Computed values

a-Se0.56Ge0.27Te0.17; r2SCAN+rVV10 (remark: a learned potential made the glass; this method failed its lab check; its conductivities tend to be low); Allen-Feldman thermal conductivity (600 K) 0.138 W/(m K)
amorphous B52Si48 oxynitride with 41% N; r2SCAN (remark: a learned potential made the glass); static dielectric constant 4.937